Formula	Case	Method	Remark	Result
a-SiO₂ slab with 4.1 surface OH per nm²	reaction [C4H10O2Si]H* + Ru(EtCp)2 → [C4H10O2Si]Ru(EtCp)* + EtCpH (Ru(EtCp)2 = bis(ethylcyclopentadienyl)ruthenium) at a full inhibitor layer of butyltrihydroxysilane (bound by Si(nBu)(OH)3 + H* → SiC4H11O2* + H2O; 2.8 per nm²), 1.45 nm² slab cell, gas phase at 10 Pa	transition-state theory on ωB97M-V//r²SCAN+rVV10	not checked against measurements; one patch of a glass that a learned potential made; the slab has a lower form; with estimated vibrations	Arrhenius activation energy referenced to the adsorbed state at 250 °C 2.29 eV; decadic logarithm of the rate coefficient in s⁻¹ for reaction out of the adsorbed state at 250 °C -11.0; base-10 logarithm of the reverse rate coefficient in s⁻¹ at 250 °C 4.8; activation energy from the local Arrhenius slope for gaseous product desorption at 250 °C 1.35 eV; log10 k_des (k_des in s⁻¹) for the gaseous product at 250 °C 4.7; log10 γ (γ = reaction probability per collision) at 250 °C -20.6
clean W(110)	reaction [C2H3O2]* + MoF6 → F* + [C2H3O2]MoF5* at a full inhibitor layer of acetic acid (bound by AcOH → C2H3O2* + ½ H2; 7.4 per nm²), 1.48 nm² slab cell, gas phase at 10 Pa	transition-state theory on r²SCAN+rVV10	not checked against measurements; each molecule is taken to wait as the bound ion; the adsorbed precursor is ionized, so this holds only at about one per cell; with estimated vibrations	Arrhenius activation energy referenced to the adsorbed state at 400 °C 3.19 eV; log₁₀ of the Arrhenius prefactor for the surface reaction starting from the adsorbed state, in s⁻¹, at 400 °C 12.0; decadic logarithm of the rate coefficient in s⁻¹ for reaction out of the adsorbed state at 400 °C -11.9
a-Al₂O₃ slab with 7.2 surface OH per nm²	reaction O-H* + MoO2Cl2 → O-MoO2Cl* + HCl at a full inhibitor layer of butyl(dimethylamino)dimethylsilane (bound by SiMe2(nBu)(NMe2) + H* → SiC6H15* + C2H7N; 2.7 per nm²), 1.11 nm² slab cell, gas phase at 10 Pa	transition-state theory on optB88-vdW//r²SCAN+rVV10	not checked against measurements; one patch of a glass that a learned potential made; the slab has a lower form; with estimated vibrations	Arrhenius activation energy referenced to the adsorbed state at 400 °C 1.76 eV; decadic logarithm of the rate coefficient in s⁻¹ for reaction out of the adsorbed state at 400 °C -1.8; base-10 logarithm of the reverse rate coefficient in s⁻¹ at 400 °C 11.1; log10 γ (γ = reaction probability per collision) at 400 °C -15.1
a-Si₃N₄ with 4.3 NH₂/nm² and 4.3 NH/nm²	reaction N-H* + Ru(tmm)(CO)3 → N-Ru(CO)3(tmm·H)* (Ru(tmm)(CO)3 = tricarbonyl(trimethylenemethane)ruthenium) at a full inhibitor layer of butylamine (bound by BuNH2 → C4H11N*; 1.7 per nm²), 1.16 nm² slab cell, gas phase at 10 Pa	transition-state theory on r²SCAN+rVV10	not checked against measurements; a higher saddle may lie on the way; an unconfirmed saddle; its edge-sharing tetrahedra may be unusually reactive; one patch of a glass that a learned potential made; the slab has a lower form; with estimated vibrations	Arrhenius activation energy referenced to the adsorbed state at 250 °C 1.25 eV; log₁₀ of the Arrhenius prefactor for the surface reaction starting from the adsorbed state, in s⁻¹, at 250 °C 12.3; decadic logarithm of the rate coefficient in s⁻¹ for reaction out of the adsorbed state at 250 °C 0.3; log10 of the site-normalized forward reaction rate in s⁻¹ at 250 °C, treating the reaction as irreversible -6.7
clean Mo(110)	reaction Ru(C6H6)(chd) → Ru(C6H6)* + chd* (Ru(C6H6)(chd) = (benzene)(1,3-cyclohexadiene)ruthenium), 1.12 nm² slab cell, gas phase at 10 Pa	transition-state theory on optB88-vdW//r²SCAN+rVV10	r2SCAN+rVV10 missed its lab check on sticking probabilities; crowded by its periodic images; from a constrained structure, not a true saddle; the adsorbed molecule has a nearly broken bond; with estimated vibrations	Arrhenius activation energy referenced to the adsorbed state at 250 °C 0.95 eV; decadic logarithm of the rate coefficient in s⁻¹ for reaction out of the adsorbed state at 250 °C 3.8; log10 of the site-normalized forward reaction rate in s⁻¹ at 250 °C, treating the reaction as irreversible 3.7
bare Ru(0001)	reaction Hf(OtBu)4 → C16H35HfO4* + H* (by C-H scission; Hf(OtBu)4 = tetrakis(tert-butoxo)hafnium) at a full inhibitor layer of pyridine (bound by pyridine → pyridine*; 2.5 per nm²), 1.57 nm² cell, gas at 10 Pa	transition-state theory on r²SCAN+rVV10	not checked against measurements; the inhibitors move aside, over an unknown barrier; with estimated vibrations	Arrhenius activation energy referenced to the adsorbed state at 250 °C 1.47 eV; log₁₀ of the Arrhenius prefactor for the surface reaction starting from the adsorbed state, in s⁻¹, at 250 °C 11.4; decadic logarithm of the rate coefficient in s⁻¹ for reaction out of the adsorbed state at 250 °C -2.8; base-10 logarithm of the reverse rate coefficient in s⁻¹ at 250 °C 5.1; log10 γ (γ = reaction probability per collision) at 250 °C -12.9
a-HfO₂ slab with 6.7 surface OH per nm²	reaction Hf(NMe2)4 → HfC8H24N4(H)* (in which the surface's O-H bond parts, with what it took from the surface in brackets; Hf(NMe2)4 = tetrakis(dimethylamido)hafnium) at a full inhibitor layer of hexafluoroacetylacetone (enol) (bound by Hhfac + OH* → C5HO2F6* + H2O; 2.5 per nm²), 1.19 nm² slab cell, gas phase at 10 Pa	transition-state theory on optB88-vdW//r²SCAN+rVV10	not checked against measurements; an unconfirmed saddle; one patch of a glass that a learned potential made; with estimated vibrations	Arrhenius activation energy referenced to the adsorbed state at 250 °C 0.83 eV; decadic logarithm of the rate coefficient in s⁻¹ for reaction out of the adsorbed state at 250 °C 0.7; log10 of the site-normalized forward reaction rate in s⁻¹ at 250 °C, treating the reaction as irreversible -6.6
bare TiN(100)	reaction MoOF4 → MoOF3* + F* at a full inhibitor layer of acetylacetone (enol) (bound by Hacac → C5H7O2* + ½ H2; 3.4 per nm²), 1.78 nm² cell, gas at 10 Pa	transition-state theory on r²SCAN+rVV10	not checked against measurements; each molecule is taken to wait as the bound ion; its electronic state is in doubt; the adsorbed precursor is ionized, so this holds only at about one per cell; with estimated vibrations	Arrhenius activation energy referenced to the adsorbed state at 400 °C 1.43 eV; log₁₀ of the Arrhenius prefactor for the surface reaction starting from the adsorbed state, in s⁻¹, at 400 °C 10.8; decadic logarithm of the rate coefficient in s⁻¹ for reaction out of the adsorbed state at 400 °C 0.1; log10 of the site-normalized forward reaction rate in s⁻¹ at 400 °C, treating the reaction as irreversible 0.1